Ti₂CN in I4₁/amd, #141, Cl bound to the Ti vacancy, Cl next to 5 Ti and 4 C and 5 N, host C displaced off the lattice sites, including the vacancy's formation, Cl taken from Cl2 gas, removed Ti referred to the pure element | r²SCAN (remark: not checked against measurements) | solution energy without ZPE correction: 6.59 eV | ZPE-corrected solution energy: 6.64 eV
WO₃ in non-crystalline form, one N2 molecule, at one cell's lowest site, centred 3.02 Å from the nearest atom of the undisturbed glass, closest contact N to W 2.62 Å | r2SCAN on r2SCAN+rVV10 geometries (remark: not checked against measurements; a learned potential made the glass; its cells are open ones, with large voids) | incorporation energy relative to the isolated gas species (negative if bound): -0.19 eV
Ta₄N₅ in I4/m, #87, Bi interstitial (Biᵢ) | RPBE on r2SCAN geometries (remark: not checked against measurements; it pushes an atom of Ta off its site) | heat of solution of Bi from bulk bismuth: 7.70 eV
HfC (hafnium monocarbide) in Fm-3m, #225, B bound to the C vacancy, B next to 6 Hf, including the vacancy's formation, B taken from α-rhombohedral B, removed C referred to the pure element | RPBE on rescaled r2SCAN geometries (remark: not checked against measurements) | solution energy without ZPE correction: 1.25 eV